HSE06-D3(BJ)//r2SCAN+rVV10 predicts that MoO2Cl2 adsorbed on a full inhibitor layer of pinacolborane (bound by HBpin + H* → BC6H12O2* + H2; 1.7 per nm²), less one molecule per cell, on amorphous Si₃N₄ with 4.3×10¹⁴ cm⁻² NH₂ and 4.3×10¹⁴ cm⁻² NH (1.16 nm² surface unit cell) (remark: not checked against measurements; one patch of a glass that a learned potential made; the slab has a lower form) has a molecular adsorption energy, E(surface + molecule) − E(surface) − E(molecule) of -1.70 eV.

r2SCAN+rVV10 gives GaCl3 adsorbed on bare TiN(100) (1.16 nm² cell) (remark: not checked against measurements; the adsorbed molecule has a nearly broken bond) a molecular adsorption energy, E(surface + molecule) − E(surface) − E(molecule) of -3.41 eV.

rev-vdW-DF2//r2SCAN+rVV10 gives MoOCl4 adsorbed on a full inhibitor layer of butylphosphonic acid (bound by BuPO3H2 → PC4H10O3* + ½ H2; 5.4 per nm²), less one molecule per cell, on pristine W(110) (1.48 nm² surface unit cell) (remark: not checked against measurements; the adsorbed precursor is ionized, so this holds only at about one per cell; the reference layer relaxed to a lower form) a molecular adsorption energy, E(surface + molecule) − E(surface) − E(molecule) of -2.38 eV.

ωB97M-V//r2SCAN+rVV10 gives (1,3-cyclohexadiene)(p-cymene)ruthenium adsorbed on a full inhibitor layer of bis(dimethylamino)dimethylsilane (bound by SiMe2(NMe2)2 + H* → SiC4H12N* + C2H7N; 0.7 per nm²) on methylated a-SiO₂ representing SiOCH, with surface densities of 2.8 nm⁻² for Si-CH₃ and 1.4 nm⁻² for OH (1.45 nm² surface unit cell) (remark: not checked against measurements; one patch of a glass that a learned potential made; the slab may have a lower form) a molecular adsorption energy, E(surface + molecule) − E(surface) − E(molecule) of -0.98 eV.

rev-vdW-DF2//r2SCAN+rVV10 gives MoCl5 adsorbed on a full inhibitor layer of butylphosphonic acid (bound by BuPO3H2 → PC4H10O3* + ½ H2; 5.4 per nm²), less one molecule per cell, on pristine Cu(111) (1.48 nm² surface unit cell) (remark: not checked against measurements; the adsorbed precursor is ionized, so this holds only at about one per cell; the reference layer relaxed to a lower form) a molecular adsorption energy, E(surface + molecule) − E(surface) − E(molecule) of -0.91 eV.

optB88-vdW//r2SCAN+rVV10 predicts that RuO4 adsorbed on a full inhibitor layer of trimethoxy(propyl)silane (bound by Si(nPr)(OMe)3 → SiC6H15O3* + ½ H2; 1.9 per nm²), less one molecule per cell, on pristine Ru(0001) (1.57 nm² surface unit cell) (remark: not checked against measurements; its electronic state is in doubt) has a molecular adsorption energy, E(surface + molecule) − E(surface) − E(molecule) of -4.35 eV.

HSE06-D3(BJ)//r2SCAN+rVV10 predicts that MoO2Cl2 adsorbed on a full inhibitor layer of methanesulfonic acid (bound by MeSO3H + OH* → CH3SO3* + H2O; 3.6 per nm²), less one molecule per cell, on amorphous Al2O3 with 7.2 OH per nm² (1.11 nm² cell) (remark: not checked against measurements; includes a rearrangement of the surface; one patch of a glass that a learned potential made; the slab has a lower form) has a molecular adsorption energy, E(surface + molecule) − E(surface) − E(molecule) of -1.35 eV.

optB88-vdW//r2SCAN+rVV10 gives MoOCl4 adsorbed on adsorbate-free amorphous HfO₂ (1.19 nm² surface unit cell) (remark: not checked against measurements; one patch of a glass that a learned potential made; the adsorbed molecule has a nearly broken bond) a molecular adsorption energy, E(surface + molecule) − E(surface) − E(molecule) of -2.60 eV.